Calculations on the reaction OsOCl3(g) + e⁻ → OsOCl2⁺(g) + Cl⁻(g) + e⁻ with ωB97M-V//ωB97X-D3(BJ) (remark: not checked against measurements) yield a thermochemical threshold energy at 0 K of 8.15 eV.